Relaxed structures from a DFT study of these cases:
- an In dangling bond (backed by two P and one O) with added F near the interface of Al2O3 on In-terminated InP(001)
- an In dangling bond (backed by two P and one O) near the interface of Al2O3 on In-terminated InP(001)

They can include metastable forms and reference structures, such as a clean host or a free molecule. Learned potentials proposed many of the starting structures, and made any amorphous part.

A periodic cell (Al58FHIn56O98P48), relaxed in r2SCAN:
262
Lattice="11.8136 0 0 0 11.8136 0 0.3338 0.4991 31.6408" pbc="T T T"
In 8.988 3.046 0.171
In 11.497 6.268 0.169
O 7.764 10.869 0.152
In 0.362 11.791 0.213
In 5.861 0.205 0.329
In 2.621 3.114 0.292
In 8.75 9.174 0.829
In 2.94 9.07 0.998
P 4.447 4.621 1.414
P 7.402 1.741 1.676
P 10.263 4.644 1.715
P 1.344 7.393 1.821
P 7.218 7.412 1.771
P 1.402 1.597 1.896
P 10.513 10.644 1.879
P 4.548 10.629 2.022
In 5.869 3.219 3.084
In 3.023 5.985 3.136
In 8.893 0.269 3.185
In 11.734 3.169 3.227
In 8.793 6.062 3.251
In 11.823 9.04 3.317
In 2.953 0.25 3.39
In 5.914 8.966 3.359
P 4.503 1.75 4.716
P 1.512 4.581 4.67
P 7.316 4.6 4.717
P 4.366 7.507 4.734
P 10.315 7.535 4.719
P 7.457 10.527 4.682
P 10.298 1.716 4.758
P 1.499 10.508 4.793
In 5.956 0.194 6.156
In 11.804 0.214 6.193
In 2.978 3.155 6.202
In 8.819 3.168 6.218
In 5.899 6.093 6.213
In 11.853 6.082 6.158
In 2.962 9.031 6.245
In 8.892 9.059 6.199
P 1.496 1.676 7.669
P 7.388 1.662 7.698
P 4.434 4.627 7.7
P 10.353 4.633 7.658
P 1.474 7.56 7.692
P 7.391 7.592 7.665
P 4.468 10.541 7.658
P 10.353 10.538 7.683
In 2.981 0.201 9.14
In 11.83 3.157 9.143
In 8.894 6.13 9.133
In 8.887 0.201 9.165
In 5.923 3.159 9.165
In 2.969 6.106 9.166
In 5.931 9.072 9.155
In 11.824 9.062 9.156
P 4.443 1.687 10.633
P 10.374 1.676 10.639
P 1.473 4.654 10.632
P 7.42 4.656 10.616
P 4.467 7.572 10.632
P 10.366 7.582 10.645
P 7.412 10.537 10.64
P 1.483 10.553 10.622
In 5.964 0.245 12.098
In 11.84 0.204 12.147
In 2.963 3.186 12.083
In 8.916 3.198 12.085
In 5.969 6.126 12.131
In 2.949 9.042 12.056
In 8.888 9.057 12.112
In 11.838 6.119 12.151
P 4.447 10.524 13.469
P 1.48 1.76 13.584
P 7.445 1.752 13.561
P 4.463 4.635 13.571
P 10.378 4.625 13.635
P 1.499 7.622 13.62
P 7.477 7.566 13.638
P 10.33 10.533 13.612
In 3.022 0.237 14.9
In 2.992 6.106 15.041
In 5.981 9.161 14.96
In 8.907 0.289 15.062
In 5.929 3.166 15.066
In 11.756 9.019 15.117
In 11.831 3.179 15.177
In 8.938 6.063 15.172
P 4.624 1.461 16.447
P 4.603 7.575 16.432
P 1.402 10.732 16.364
P 7.272 10.76 16.462
P 7.41 4.566 16.639
P 1.555 4.692 16.59
P 10.395 1.635 16.661
P 10.48 7.44 16.74
In 2.97 9.116 17.439
In 8.815 9.122 17.543
In 3.04 2.932 17.656
In 6.317 6.438 17.963
In 0.329 0.423 18.182
In 8.831 2.986 18.166
O 1.486 7.951 18.352
In 6.035 0.347 18.457
In 0.465 6.165 18.456
O 7.287 8.116 18.603
O 1.496 2.028 18.784
O 7.764 1.401 19.148
O 4.429 3.316 19.152
H 9.603 4.065 19.277
O 2.66 10.154 19.295
O 8.605 10.25 19.358
O 3.356 5.991 19.66
Al 1.294 9.002 19.735
O 4.298 0.684 19.757
O 5.613 10.252 19.806
O 0.676 4.598 19.908
Al 7.121 9.304 19.921
Al 4.576 4.823 19.993
O 6.055 5.823 19.968
O 11.399 9.349 19.979
O 11.525 11.793 20.11
Al 1.094 2.919 20.239
Al 10.079 10.668 20.325
Al 3.953 10.847 20.316
O 11.706 6.953 20.623
Al 4.352 2.233 20.745
Al 7.933 1.424 20.959
O 11.381 2.475 21.011
O 6.223 2.183 21.128
Al 3.055 6.808 21.135
O 2.24 8.33 21.089
O 2.568 2.935 21.226
O 9.5 0.461 21.338
Al 0.412 5.501 21.393
O 7.132 8.244 21.388
Al 6.172 6.722 21.535
Al 10.94 8.347 21.494
O 4.723 4.021 21.584
O 9.546 9.557 21.607
O 8.503 3.068 21.698
Al 11.348 0.805 21.799
O 3.154 10.652 21.978
Al 10.228 3.267 22.14
Al 6.666 3.685 22.123
O 2.079 5.65 22.127
O 4.508 6.914 22.131
O 7.273 11.964 22.146
O 4.241 1.176 22.347
O 10.892 4.897 22.4
O 1.212 0.914 22.553
Al 3.035 4.079 22.588
O 6.889 5.45 22.554
O 9.838 7.397 22.633
Al 2.133 9.259 22.614
Al 8.447 8.583 22.684
O 0.314 9.071 22.674
Al 5.918 1.081 22.814
Al 8.919 11.537 23.021
Al 2.822 12.13 23.004
O 10.815 11.483 23.217
O 10.938 2.318 23.462
O 6.459 2.691 23.576
Al 10.216 6.033 23.649
O 1.581 3.733 23.768
O 2.858 8.113 23.78
O 4.117 4.754 23.868
O 8.521 9.998 23.865
Al 0.998 2.049 23.96
Al 3.792 6.573 23.97
O 7.589 7.721 24.029
Al 11.746 10.239 23.978
O 8.776 1.126 24.178
O 1.767 10.352 24.225
Al 7.189 6.035 24.25
O 8.9 5.207 24.449
O 2.753 1.234 24.549
O 6.096 0.452 24.58
O 11.691 6.37 24.597
Al 7.27 1.759 24.815
O 5.294 6.862 24.847
Al 1.154 5.113 24.876
Al 10.248 1.661 25.115
Al 2.384 8.992 25.245
Al 8.156 8.975 25.299
O 12.035 1.443 25.425
Al 5.013 4.555 25.373
O 6.75 4.776 25.419
O 2.59 5.97 25.386
O 10.978 9.588 25.421
O 6.346 9.586 25.58
O 9.43 7.613 25.759
Al 8.483 4.152 25.905
Al 11.346 7.782 25.872
O 10.182 3.34 25.998
Al 5.398 8.181 26.046
Al 6.053 11.258 26.044
Al 3.667 1.409 26.057
O 4.599 2.967 26.12
O 7.788 2.524 26.259
O 1.229 8.336 26.378
O 3.719 8.772 26.353
O 9.721 0.495 26.518
O 1.03 4.297 26.464
O 4.54 11.826 26.74
O 8.58 9.748 26.907
Al 10.257 10.542 26.899
Al 0.745 0.997 27.006
O 4.505 5.34 26.99
Al 2.621 5.113 27.143
O 11.085 6.559 27.204
Al 9.318 6.671 27.243
O 6.57 7.469 27.228
O 12.06 11.196 27.249
O 2.38 1.477 27.319
Al 11.401 3.617 27.258
O 8.64 5.073 27.444
O 6.917 12.11 27.377
Al 8.405 1.299 27.601
Al 2.593 8.109 27.744
Al 4.826 3.66 27.874
O 11.569 2.027 28.082
O 1.926 6.447 28.107
Al 5.563 6.342 28.247
Al 7.663 8.892 28.268
O 3.099 3.831 28.37
O 10.803 9.468 28.448
O 4.158 7.559 28.52
Al 5.366 12.181 28.507
O 4.89 2.097 28.624
O 6.169 4.638 28.634
Al 12.087 6.168 28.563
O 6.088 9.695 28.618
O 8.844 7.508 28.666
O 8.608 2.695 28.758
O 11.671 4.464 28.836
Al 0.416 10.393 28.782
Al 3.09 1.946 28.939
Al 7.898 4.265 28.907
O 2.002 9.543 28.852
O 9.201 12.139 29.071
O 3.662 11.965 29.319
Al 10.646 1.258 29.426
Al 5.168 8.569 29.562
Al 10.018 8.415 29.694
O 11.5 7.164 29.809
O 8.47 9.573 29.801
O 6.122 7.104 29.912
O 11.828 11.769 29.901
Al 3.014 10.527 29.979
Al 8.01 11.245 30.038
O 6.424 12.053 29.966
Al 0.563 3.533 30.2
O 1.925 2.354 30.259
O 8.13 4.83 30.613
O 10.936 2.494 30.74
O 4.167 9.39 30.706
O 1.216 4.779 31.258
O 2.087 10.819 31.439
O 10.313 8.398 31.457
F 4.595 2.178 31.582
In 6.759 6.169 31.615

A periodic cell (Al58FHIn56O98P48), relaxed in r2SCAN:
262
Lattice="11.8136 0 0 0 11.8136 0 0.3338 0.4991 31.6408" pbc="T T T"
In 0.481 0.143 0.036
O 7.818 10.834 0.104
In 8.96 3.037 0.163
In 11.458 6.29 0.16
In 2.572 3.325 0.322
In 5.982 0.068 0.353
In 8.858 9.211 0.872
In 2.901 9.087 0.984
P 4.48 4.683 1.447
P 7.368 1.75 1.677
P 10.252 4.64 1.706
P 1.326 7.399 1.821
P 7.266 7.458 1.759
P 10.601 10.754 1.822
P 1.451 1.665 1.87
P 4.518 10.647 2.012
In 5.859 3.24 3.113
In 8.923 0.275 3.17
In 11.75 3.188 3.222
In 3.026 6.03 3.162
In 8.809 6.084 3.251
In 5.93 8.988 3.342
In 11.817 9.099 3.29
In 2.953 0.305 3.394
P 10.305 1.742 4.749
P 4.508 1.773 4.738
P 1.515 4.609 4.675
P 7.33 4.624 4.716
P 4.38 7.548 4.736
P 10.329 7.573 4.705
P 7.465 10.553 4.669
P 1.511 10.539 4.782
In 5.973 0.214 6.162
In 11.809 0.237 6.188
In 2.975 3.183 6.215
In 8.833 3.192 6.22
In 5.907 6.117 6.213
In 11.858 6.119 6.156
In 2.971 9.069 6.246
In 8.896 9.08 6.192
P 1.496 1.696 7.671
P 7.4 1.686 7.699
P 4.441 4.653 7.7
P 10.362 4.663 7.655
P 1.484 7.59 7.689
P 7.398 7.615 7.663
P 4.479 10.567 7.663
P 10.357 10.559 7.676
In 2.985 0.224 9.145
In 11.833 3.181 9.145
In 8.899 6.151 9.136
In 8.896 0.22 9.167
In 5.929 3.18 9.166
In 2.974 6.131 9.167
In 5.938 9.091 9.159
In 11.829 9.084 9.156
P 4.45 1.708 10.633
P 10.38 1.696 10.64
P 1.48 4.674 10.631
P 7.426 4.676 10.616
P 4.474 7.591 10.633
P 10.372 7.602 10.645
P 1.488 10.572 10.622
P 7.42 10.556 10.641
In 5.969 0.262 12.101
In 2.967 3.204 12.087
In 8.919 3.214 12.089
In 5.973 6.143 12.135
In 2.952 9.059 12.058
In 8.894 9.075 12.116
In 11.844 0.221 12.151
In 11.841 6.135 12.154
P 4.452 10.539 13.469
P 1.485 1.776 13.586
P 7.449 1.766 13.562
P 10.383 4.639 13.636
P 4.467 4.651 13.574
P 1.503 7.637 13.62
P 7.482 7.581 13.64
P 10.336 10.549 13.615
In 3.024 0.248 14.904
In 2.993 6.12 15.044
In 5.985 9.174 14.964
In 8.909 0.301 15.069
In 5.931 3.178 15.07
In 11.759 9.032 15.122
In 11.832 3.188 15.183
In 8.943 6.077 15.177
P 4.63 1.468 16.447
P 4.605 7.588 16.433
P 1.406 10.742 16.369
P 7.276 10.77 16.467
P 7.416 4.575 16.64
P 1.558 4.701 16.591
P 10.399 1.642 16.668
P 10.487 7.45 16.743
In 2.973 9.126 17.448
In 8.821 9.13 17.548
In 3.037 2.933 17.653
In 6.316 6.444 17.962
In 0.326 0.42 18.199
In 8.832 2.99 18.173
O 1.487 7.959 18.355
In 6.032 0.351 18.468
In 0.478 6.166 18.468
O 7.288 8.123 18.599
O 1.494 2.03 18.779
O 7.771 1.397 19.145
O 4.426 3.31 19.147
H 9.599 4.076 19.28
O 2.659 10.157 19.305
O 8.609 10.25 19.365
O 3.343 5.981 19.658
Al 1.294 9.006 19.741
O 4.291 0.68 19.759
O 5.612 10.252 19.809
O 0.671 4.592 19.909
Al 7.122 9.305 19.923
Al 4.568 4.817 19.989
O 6.042 5.825 19.959
O 11.397 9.341 19.983
O 11.538 11.785 20.129
Al 1.09 2.913 20.239
Al 10.085 10.666 20.337
Al 3.952 10.845 20.33
O 11.702 6.942 20.624
Al 4.344 2.227 20.748
Al 7.937 1.411 20.959
O 11.381 2.465 21.009
O 6.219 2.165 21.119
Al 3.048 6.8 21.134
O 2.237 8.325 21.091
O 2.564 2.927 21.224
O 9.505 0.449 21.345
Al 0.405 5.489 21.398
O 7.13 8.234 21.381
Al 6.165 6.716 21.532
Al 10.938 8.336 21.497
O 4.722 4.008 21.575
O 9.544 9.545 21.611
O 8.502 3.054 21.693
Al 11.352 0.808 21.833
O 3.161 10.64 21.995
Al 10.227 3.25 22.143
Al 6.658 3.668 22.116
O 2.072 5.642 22.127
O 4.502 6.912 22.127
O 7.27 11.944 22.132
O 4.232 1.17 22.353
O 10.887 4.881 22.404
O 6.882 5.434 22.539
O 1.222 0.899 22.577
Al 3.025 4.067 22.589
O 9.836 7.383 22.635
Al 2.132 9.25 22.62
Al 8.441 8.565 22.679
O 0.313 9.059 22.675
Al 5.914 1.063 22.803
Al 8.913 11.517 23.019
Al 2.83 12.115 23.037
O 10.81 11.466 23.233
O 10.947 2.277 23.449
O 6.458 2.671 23.564
Al 10.211 6.017 23.654
O 1.578 3.718 23.775
O 4.109 4.753 23.849
O 2.847 8.098 23.787
O 8.506 9.977 23.862
Al 1.022 2.028 23.993
Al 3.774 6.559 23.964
O 7.569 7.696 24.015
Al 11.744 10.22 23.984
O 8.772 1.118 24.159
Al 7.191 6.004 24.235
O 1.763 10.337 24.233
O 8.888 5.181 24.434
O 6.098 0.423 24.56
O 2.75 1.218 24.588
O 11.69 6.346 24.6
Al 7.263 1.735 24.801
Al 1.156 5.091 24.893
O 5.27 6.824 24.86
Al 10.251 1.63 25.104
Al 8.139 8.948 25.288
Al 2.375 8.977 25.254
Al 4.982 4.588 25.377
O 6.733 4.761 25.412
O 2.59 5.943 25.401
O 10.969 9.561 25.416
O 12.04 1.456 25.459
O 6.327 9.552 25.569
O 9.415 7.579 25.739
Al 8.461 4.124 25.889
Al 11.338 7.763 25.87
O 10.158 3.318 25.966
Al 5.379 8.152 26.046
Al 6.03 11.228 26.016
Al 3.646 1.411 26.128
O 4.537 3.001 26.102
O 7.759 2.498 26.252
O 1.219 8.313 26.382
O 3.707 8.743 26.364
O 9.696 0.462 26.484
O 1.025 4.269 26.482
O 4.518 11.776 26.719
O 8.566 9.711 26.895
Al 10.242 10.523 26.885
Al 0.764 0.999 27.048
O 4.486 5.336 27.019
Al 11.369 3.586 27.234
Al 2.614 5.072 27.184
O 11.073 6.541 27.193
Al 9.308 6.639 27.226
O 6.543 7.455 27.242
O 12.05 11.19 27.24
O 2.389 1.478 27.409
O 8.633 5.04 27.429
O 6.909 12.053 27.355
Al 8.38 1.267 27.573
Al 2.576 8.081 27.75
Al 4.824 3.638 27.867
O 11.503 2.006 28.067
O 1.906 6.42 28.121
Al 7.639 8.851 28.247
Al 5.541 6.32 28.264
O 10.793 9.432 28.417
O 4.928 2.034 28.483
O 3.118 3.826 28.458
O 4.136 7.543 28.543
Al 5.368 12.13 28.481
O 6.165 4.62 28.635
Al 12.062 6.138 28.555
O 6.076 9.688 28.63
O 8.588 2.658 28.749
O 8.828 7.467 28.65
O 11.607 4.444 28.812
O 1.988 9.532 28.847
Al 0.392 10.376 28.769
Al 7.89 4.236 28.893
O 9.17 12.093 29.015
Al 3.165 1.969 29.111
Al 10.588 1.231 29.404
O 3.71 11.947 29.363
Al 5.154 8.556 29.569
Al 9.996 8.396 29.668
O 11.467 7.134 29.799
O 8.457 9.527 29.772
O 6.112 7.095 29.917
O 11.741 11.719 29.888
Al 3.014 10.509 29.961
Al 8.006 11.192 29.984
O 6.432 12.039 29.967
O 1.677 2.18 30.186
Al 0.484 3.485 30.152
O 8.127 4.823 30.601
O 10.849 2.477 30.732
O 4.151 9.368 30.716
F 4.111 2.54 30.828
O 1.177 4.755 31.179
O 10.318 8.406 31.435
O 2.08 10.839 31.41
In 6.801 6.197 31.609

A periodic cell (Al58FHIn56O98P48, charge +4), relaxed in r2SCAN:
262
Lattice="11.8136 0 0 0 11.8136 0 0.3338 0.4991 31.6408" pbc="T T T"
In 0.342 0.086 0.015
O 7.434 10.656 0.053
In 11.592 6.192 0.191
In 5.781 0.209 0.254
In 8.999 3.03 0.251
In 2.552 3.09 0.305
In 8.666 9.089 0.552
In 2.881 9.086 0.885
P 4.404 4.554 1.436
P 7.364 1.679 1.655
P 7.201 7.341 1.703
P 10.456 10.643 1.711
P 10.278 4.623 1.76
P 1.373 7.386 1.823
P 1.332 1.534 1.908
P 4.494 10.609 1.971
In 8.849 0.186 3.123
In 5.836 3.149 3.075
In 3.025 5.969 3.135
In 11.702 3.122 3.246
In 8.767 6.049 3.223
In 11.74 9.04 3.193
In 5.891 8.932 3.252
In 2.902 0.186 3.365
P 7.418 10.467 4.638
P 10.263 1.627 4.731
P 4.456 1.69 4.696
P 1.504 4.546 4.653
P 7.304 4.55 4.683
P 4.388 7.476 4.708
P 10.292 7.526 4.671
P 1.435 10.443 4.749
In 5.929 0.144 6.112
In 11.827 6.059 6.101
In 11.777 0.162 6.175
In 2.954 3.112 6.184
In 8.793 3.118 6.18
In 5.895 6.053 6.188
In 2.929 8.982 6.188
In 8.867 9.03 6.162
P 1.483 1.62 7.639
P 10.349 4.585 7.596
P 7.393 7.543 7.633
P 4.443 10.485 7.604
P 7.37 1.604 7.656
P 4.434 4.574 7.668
P 1.46 7.505 7.651
P 10.334 10.482 7.663
In 2.972 0.146 9.106
In 8.875 0.165 9.136
In 5.921 3.106 9.137
In 11.822 3.123 9.098
In 2.954 6.055 9.126
In 8.905 6.084 9.09
In 5.912 9.029 9.104
In 11.809 9.007 9.129
P 4.436 1.632 10.595
P 10.372 1.646 10.586
P 1.473 4.598 10.6
P 7.442 4.601 10.559
P 4.457 7.524 10.572
P 10.361 7.524 10.624
P 1.485 10.489 10.578
P 7.388 10.496 10.589
In 5.992 6.091 12.049
In 2.941 8.98 12.028
In 5.953 0.195 12.082
In 2.96 3.126 12.067
In 8.936 3.164 12.065
In 11.845 6.065 12.138
In 8.863 9.023 12.076
In 11.845 11.983 12.086
P 4.435 10.461 13.438
P 7.439 1.721 13.51
P 4.52 4.586 13.48
P 10.292 10.548 13.522
P 1.476 1.695 13.557
P 10.378 4.596 13.627
P 1.497 7.576 13.604
P 7.417 7.557 13.588
In 2.998 11.96 14.908
In 3.101 6.084 14.955
In 11.678 9.012 15.037
In 5.939 9.125 15.005
In 8.919 0.301 15.07
In 5.973 3.164 15.052
In 8.917 6.089 15.134
In 11.719 3.014 15.181
P 4.762 1.306 16.344
P 1.829 4.364 16.355
P 1.328 10.676 16.352
P 7.252 10.758 16.441
P 4.539 7.561 16.511
P 7.446 4.563 16.621
P 10.417 7.517 16.628
P 10.446 1.476 16.708
In 2.844 9.076 17.556
In 8.85 9.164 17.626
In 3.179 2.596 17.71
In 6.389 6.451 17.958
In 8.931 2.922 18.143
O 1.367 7.742 18.349
In 1.617 5.69 18.393
In 6.108 0.317 18.509
O 7.281 8.159 18.629
In 0.989 11.73 18.685
O 1.564 1.92 18.879
O 7.774 1.42 19.163
O 4.417 3.377 19.157
O 2.693 10.426 19.159
H 9.573 4.062 19.264
O 8.541 10.309 19.408
O 4.321 0.785 19.712
O 3.326 6.027 19.68
O 5.6 10.309 19.815
O 0.749 4.601 19.938
Al 0.747 8.315 19.864
O 11.088 9.25 19.943
Al 4.605 4.854 20.015
O 6.016 5.914 19.969
Al 7.088 9.338 19.96
Al 1.12 2.884 20.299
Al 3.959 10.949 20.304
O 11.593 11.671 20.332
Al 10.001 10.739 20.396
Al 4.369 2.278 20.791
O 11.739 7.083 20.861
O 2.2 8.388 20.941
Al 7.933 1.461 20.979
O 11.367 2.498 20.985
O 6.221 2.218 21.143
Al 3.072 6.904 21.202
O 9.497 0.525 21.343
O 2.601 2.982 21.272
Al 0.43 5.527 21.409
O 7.106 8.302 21.433
O 4.744 4.08 21.6
Al 6.182 6.767 21.564
Al 10.754 8.445 21.647
O 8.489 3.115 21.698
O 9.433 9.719 21.772
Al 11.314 0.867 21.896
O 3.119 10.705 21.912
Al 10.215 3.307 22.11
Al 6.687 3.71 22.145
O 2.099 5.705 22.108
O 4.529 7.012 22.144
O 7.262 11.977 22.14
O 4.241 1.157 22.332
O 10.872 4.946 22.353
Al 2.062 9.343 22.482
O 1.202 0.982 22.562
Al 3.053 4.154 22.632
O 6.918 5.486 22.553
O 0.25 9.193 22.63
O 9.71 7.454 22.704
Al 5.915 1.101 22.821
Al 8.314 8.665 22.806
Al 2.791 12.148 23.023
Al 8.868 11.529 23.063
O 10.748 11.57 23.315
O 10.932 2.343 23.417
O 6.444 2.723 23.59
Al 10.233 6.057 23.634
O 2.754 8.171 23.678
O 1.572 3.82 23.781
O 4.129 4.895 23.868
Al 1.021 2.119 23.971
Al 3.752 6.693 24.037
O 8.392 10.038 24.006
Al 11.724 10.328 23.987
O 7.474 7.738 24.108
O 1.748 10.485 24.123
O 8.734 1.179 24.176
Al 7.334 6.012 24.23
O 8.95 5.182 24.428
O 2.749 1.354 24.52
O 6.075 0.471 24.563
O 11.695 6.419 24.566
Al 7.236 1.794 24.841
Al 1.15 5.172 24.917
Al 10.246 1.661 25.072
O 5.125 6.927 25.098
Al 2.32 9.113 25.13
O 12.031 1.499 25.412
Al 5.007 4.819 25.418
O 6.777 4.869 25.446
O 2.59 6.021 25.437
Al 8.048 8.96 25.432
O 10.957 9.61 25.391
O 9.409 7.596 25.79
O 6.277 9.599 25.796
Al 8.503 4.144 25.911
Al 11.331 7.827 25.855
Al 3.621 1.584 26.039
O 10.181 3.342 25.961
Al 5.953 11.305 26.019
O 4.539 3.161 26.123
O 3.622 9.054 26.239
O 7.749 2.543 26.31
Al 5.262 8.241 26.339
O 1.215 8.391 26.28
O 9.705 0.489 26.487
O 1.018 4.385 26.508
O 4.487 11.991 26.719
Al 10.274 10.55 26.887
Al 0.699 1.074 27.016
O 8.633 9.72 26.999
O 4.542 5.45 27.129
Al 2.641 5.205 27.178
O 11.157 6.602 27.196
O 12.047 11.251 27.202
O 2.329 1.611 27.301
Al 11.366 3.676 27.256
Al 9.387 6.643 27.275
O 6.788 7.513 27.33
O 6.842 12.115 27.349
O 8.751 5.023 27.465
Al 8.376 1.213 27.562
Al 2.581 8.29 27.614
Al 4.821 3.763 27.884
O 11.521 2.094 28.094
O 2.044 6.605 28.121
O 4.427 7.906 28.138
Al 5.751 6.33 28.237
O 3.074 3.933 28.424
Al 7.902 8.775 28.366
O 10.9 9.419 28.406
Al 5.301 0.552 28.451
Al 0.378 6.227 28.538
O 4.837 2.227 28.642
O 6.307 4.602 28.578
O 8.843 2.615 28.756
O 11.675 4.541 28.838
O 9.018 7.408 28.781
O 2.002 9.644 28.765
Al 0.401 10.481 28.75
Al 3.035 2.05 28.918
Al 8.017 4.174 28.902
O 6.52 9.704 29.046
O 9.035 12.027 29.025
Al 10.376 1.372 29.35
O 3.623 12.059 29.27
Al 5.265 8.607 29.56
Al 10.245 8.366 29.74
O 11.699 7.203 29.837
O 11.68 11.848 29.819
O 5.921 6.993 29.949
O 8.78 9.511 29.949
Al 3.01 10.593 29.89
Al 7.752 11.036 29.884
O 6.339 12.181 29.889
Al 0.49 3.537 30.168
O 1.857 2.351 30.268
O 8.134 4.735 30.624
O 4.134 9.406 30.591
O 10.878 2.509 30.752
O 1.172 4.742 31.281
O 2.046 10.862 31.338
F 4.511 2.182 31.593
In 6.714 6.041 31.599
O 10.458 8.289 31.557
